DFT results

Li2TaNbO4 [P-6m2]
functional: DFT-HSE06
calculated least direct gap: 2.24 eV